Task: estimate the r2SCAN result for G-phase Zr₆Ni₁₆Ge₇.
Answer: CIELAB lightness L* 78, color coordinate a* 1, CIELAB b* 5 and colour coordinate C* (CIELAB) 5

Q: What does r²SCAN+U give for AgCrP₂O₇ (P2₁/c)?
A: The average Bader charge of Ag is 0.75 e, the average Bader charge of Cr is 2.02 e, the average Bader charge of P is 3.89 e and the average Bader charge of O is -1.51 e.

Task: estimate the r2SCAN result for LaPd₂Al₅ (Immm).
Answer: worst-axis ρ0λ 19.7 ×10⁻¹⁶ Ω m²

Task: estimate the r²SCAN+U result for Sr₂MnTeO₆ (P2₁/c).
Answer: theoretical minimum direct energy gap 1.78 eV and theoretical Eg^SOC 1.79 eV